First-principles data

Co atom inserted into amorphous Ta₃N₅, total charge +1, EF halfway between the band edges, sample mean over cells with the metal at each cell's lowest-energy site by r²SCAN+rVV10 on r²SCAN geometries (remark: not checked against measurements; a learned potential made the glass; the glass settled further in some cells) => dissolution energy relative to bulk Co -0.74 eV, solution energy relative to a free cobalt atom -5.63 eV
amorphous Zr2Al2O7, one Ne atom, at one cell's lowest site, centred 2.55 Å from the nearest atom of the undisturbed glass, closest contact Ne to O 2.59 Å by PBE0-D3(BJ) on r²SCAN+rVV10 geometries (remark: not checked against measurements; a learned potential made the glass) => dissolution energy (referenced to the free gas, negative if favorable) 0.28 eV